First-principles data

Cr on Hf's site in monoclinic HfO2 (P21/c) (charge +2, spin 1, about C1 symmetry, nucleus: O with 3 Hf at 2.15 to 2.20 Å and 1 O at 2.38 Å, 2.96 Å from the atom with the most spin) was studied in r2SCAN on HSE06 geometries (remark: a lower, rearranged state exists; in a test radical the isotropic part was over 25% off the all-electron value), where its isotropic ¹⁷O hyperfine coupling a equals -45.7 MHz and its axial ¹⁷O hyperfine coupling b (A∥ = a + 2b) equals -55.3 MHz.
Carbon substituting for silicon adjacent to nitrogen substituting for oxygen (CSi–NO) in α-quartz SiO₂ (charge 0, spin 1/2, about C1 symmetry, nucleus: O with 2 Si at 1.62 Å, 2.71 Å from the atom with the most spin) was studied in HSE, where its isotropic ¹⁷O hyperfine coupling a equals -2.02 MHz, its axial ¹⁷O hyperfine coupling b (A∥ = a + 2b) equals -1.01 MHz, its quadrupole coupling eQVzz/h of ¹⁷O equals -5.74 MHz, its field-gradient asymmetry η equals 0.19, its net spin on the atom (in its Voronoi cell) equals 0.004 electrons and its net p spin on the atom (in its PAW sphere) equals 0.003 electrons.
Within PBEsol on HSE06 geometries, an oxygen monovacancy (VO) in θ-Al₂O₃ (C2/m) (charge -1, spin 1/2, on the O site with 3 Al at a mean 1.79 Å, about Cs symmetry, nucleus: O with 3 Al at 1.81 to 1.86 Å, 4.18 Å from the atom with the most spin, mean of 2 alike) is found to have an isotropic ¹⁷O hyperfine coupling a of -17.9 MHz, an axial ¹⁷O hyperfine coupling b (A∥ = a + 2b) of -3.20 MHz, a quadrupole coupling eQVzz/h of ¹⁷O of 2.35 MHz and a net spin on the atom (in its Voronoi cell) of 0.025 electrons.